Nb1 Ta2 (space group I4/mmm), (100) facet, 8.2 Å thin film / r2SCAN+SOC / mean density of states in a window of roughly ±0.2 eV centred on EF: 0.854 states/eV per atom
Nb3Al2 (space group P4/mbm), (100) surface, 10.4 Å film / HSE12s / mean density of states in a window of roughly ±0.2 eV centred on EF: 0.606 states/eV per atom
Mo2 Ni1 W3 (space group Amm2), (010) facet, 4.8 Å thin film / HSE06 hybrid DFT / mean density of states in a window of roughly ±0.2 eV centred on EF: 0.754 states/eV per atom
Ca1 Cu1 Ga2 Pt1 (space group P4/nmm), (100) facet, 4.3 Å thin film / r2SCAN meta-GGA (remark: doubtful: the cells may differ in a second way, such as a distortion that only some of them made, so their differences needn't come from the stated change) / mean density of states in a window of roughly ±0.2 eV centred on EF: 0.523 states/eV per atom
Mo1 O6 Rh2 (space group P4₂/mnm), (001) facet, 18.0 Å thin film / DFT-LDA / mean density of states in a window of roughly ±0.2 eV centred on EF: 0.584 states/eV per atom
Ni2 Sb1 Zr2 (space group P4/mbm), (101) facet, 9.6 Å thin film / HSE06 hybrid DFT / mean density of states in a window of roughly ±0.2 eV centred on EF: 0.435 states/eV per atom
ZrNbN (space group P4/nmm), (100) surface, 6.6 Å film / DFT (PBEsol) / mean density of states in a window of roughly ±0.2 eV centred on EF: 0.734 states/eV per atom
SrIr4Ga2Ge4 (space group I-42m), (001) surface, 8.9 Å film / r2SCAN+SOC / mean density of states in a window of roughly ±0.2 eV centred on EF: 0.473 states/eV per atom
Co2 Pt1 Rh1, slab model of the (100) surface, thickness ~7 Å, Al replacing the outermost Co atoms / r2SCAN meta-GGA / mean density of states in a window of roughly ±0.2 eV centred on EF: 0.732 states/eV per atom / spin polarization near EF: -37.29 % / highest spin moment of any atom: 1.980 μB
In2 Mg5 Sr1 (space group Immm), (010) facet, 8.7 Å thin film / r2SCAN+D3(BJ) (remark: doubtful) / mean density of states in a window of roughly ±0.2 eV centred on EF: 0.497 states/eV per atom
Ag1 In2 Sr1 (space group R-3m) / DFT-LDA / mean density of states in a window of roughly ±0.2 eV centred on EF: 0.487 states/eV per atom / avg. Fermi velocity vF: 5.800 10⁵ m/s
In1 Pd2 (space group Pnma), (001) facet, 8.2 Å thin film / r2SCAN meta-GGA / mean density of states in a window of roughly ±0.2 eV centred on EF: 0.364 states/eV per atom
Ca2 Ga2 Mg2 Sr1 (space group R-3m), (11-20) facet, 7.3 Å thin film / HSE06 hybrid DFT / mean density of states in a window of roughly ±0.2 eV centred on EF: 0.715 states/eV per atom
Co1 Mn1 Ni2 Pt2 (space group P2/m), (110) facet, 13.7 Å thin film / r2SCAN meta-GGA / mean density of states in a window of roughly ±0.2 eV centred on EF: 0.610 states/eV per atom / spin polarization near EF: -40.69 % / highest spin moment of any atom: 4.064 μB
Au1 Bi2 Y1 (space group P4/nmm), (101) facet, 8.3 Å thin film / HSE06 hybrid DFT / mean density of states in a window of roughly ±0.2 eV centred on EF: 0.365 states/eV per atom
C4 Mo1 Ti3 (space group C2/m), (010) facet, 6.1 Å thin film / DFT (PBEsol) / mean density of states in a window of roughly ±0.2 eV centred on EF: 0.477 states/eV per atom
N1 Ti1 Zr1 (space group C2/m), (010) facet, 6.3 Å thin film / HSEsol / mean density of states in a window of roughly ±0.2 eV centred on EF: 0.586 states/eV per atom
Ta1 V5 W6, slab model of the (001) surface, ~13 Å thick ({110} of the parent cubic lattice) / DFT (PBEsol) / mean density of states in a window of roughly ±0.2 eV centred on EF: 0.873 states/eV per atom
Cr2 O8 Sr3 (space group C2), (100) facet, 12.9 Å thin film / DFT (PBEsol) / mean density of states in a window of roughly ±0.2 eV centred on EF: 0.580 states/eV per atom / spin polarization near EF: 99.92 % / highest spin moment of any atom: 0.996 μB
FeB-type TiB, (110) facet, 4.1 Å thin film / DFT (PBEsol) / mean density of states in a window of roughly ±0.2 eV centred on EF: 0.797 states/eV per atom
Co2 Hf1 Sc1 (space group P4/mmm) / DFT-LDA / mean density of states in a window of roughly ±0.2 eV centred on EF: 0.936 states/eV per atom / avg. Fermi velocity vF: 3.370 10⁵ m/s / highest spin moment of any atom: 0.002 μB
Co1 Ta1 Te2 (space group P2₁/c), ultrathin sheet, 2L / DFT-LDA / mean density of states in a window of roughly ±0.2 eV centred on EF: 0.626 states/eV per atom
SrMgPdAg (space group R3m) / HSE06 hybrid DFT / mean density of states in a window of roughly ±0.2 eV centred on EF: 0.342 states/eV per atom / avg. Fermi velocity vF: 8.708 10⁵ m/s
Al1 Fe1 Mn1 (space group P4/nmm), (110) facet, 7.9 Å thin film / r2SCAN meta-GGA (remark: doubtful: the cell isn't fully relaxed) / mean density of states in a window of roughly ±0.2 eV centred on EF: 0.529 states/eV per atom / spin polarization near EF: -29.08 % / highest spin moment of any atom: 3.780 μB
In2 Ir1 O6 (space group Pnnm), (001) facet, 17.4 Å thin film / r2SCAN meta-GGA / mean density of states in a window of roughly ±0.2 eV centred on EF: 0.529 states/eV per atom
Al1 Cu1 Zn2 (space group Pmmn), (100) facet, 4.3 Å thin film / r2SCAN+rVV10 / mean density of states in a window of roughly ±0.2 eV centred on EF: 0.292 states/eV per atom
Ta10 W1 (space group C2/m), (001) facet, 12.3 Å thin film / DFT-LDA / mean density of states in a window of roughly ±0.2 eV centred on EF: 1.260 states/eV per atom
Ir1 La1 Sn3 (space group I4mm), (100) facet, 7.1 Å thin film / DFT (PBEsol) / mean density of states in a window of roughly ±0.2 eV centred on EF: 0.490 states/eV per atom
Ti3MoAl2 (space group P-3m1), (10-10) surface, 7.7 Å film / r2SCAN+rVV10+SOC / mean density of states in a window of roughly ±0.2 eV centred on EF: 0.831 states/eV per atom
AuBi (space group Fm-3m), (110) surface, 18.6 Å film / r2SCAN+SOC / mean density of states in a window of roughly ±0.2 eV centred on EF: 0.489 states/eV per atom
ZrAuCu (space group P-6m2), (11-20) surface, 13.4 Å film / MS1 / mean density of states in a window of roughly ±0.2 eV centred on EF: 0.811 states/eV per atom
Fe1 La1 Mn1 Si2 (space group I-4m2), (100) facet, 5.9 Å thin film / r2SCAN meta-GGA / mean density of states in a window of roughly ±0.2 eV centred on EF: 0.404 states/eV per atom / spin polarization near EF: -12.80 % / highest spin moment of any atom: 3.619 μB